First-principles data

A Co atom (bonded to 5 C, and to 4 Mo of the surface) of intact adsorbed CoCp2 on clean Mo(110) (0.89 nm⁻² coverage) was studied in RPBE ΔSCF on r2SCAN+rVV10 geometries (remark: its lab check passed, but had no case like this; partly dissociated, with a bond stretched by over 18%; its calibration, in a metal, may not carry over; less sure for a transition metal in a compound), where its core-level Co 2p3/2 binding energy (from the Fermi level, calibrated to one measured line) equals 778.66 eV.

A surface Co atom (bonded to 9 Co, and to N of the adsorbate; 0.2 Å above the adsorbate-free surface's top heavy atom) beside intact adsorbed NF3 on bare Co(0001) (coverage 1.19 per nm²) was studied in r2SCAN ΔSCF on r2SCAN+rVV10 geometries (remark: its lab check passed, but had no case like this; its calibration, in a metal, may not carry over; at best metastable, as a reacted form is lower; about the mean of a spin-split line), where its core-level Co 2p3/2 binding energy (from the Fermi level, calibrated to one measured line) equals 778.35 eV.

A Co atom (in C6H5CoO; bonded to 6 C, and to 3 Al of the surface) of the adsorbed product of the step CoCp(CO)2 → Co(C5H5)(CO)* + CO* on clean Al(111) (0.91 nm⁻² coverage) was studied in RPBE ΔSCF on r2SCAN+rVV10 geometries (remark: its lab check passed, but had no case like this; its calibration, in a metal, may not carry over; the product may have lower forms; less sure for a transition metal in a compound), where its core-level Co 2p3/2 binding energy (from the Fermi level, calibrated to one measured line) equals 779.17 eV.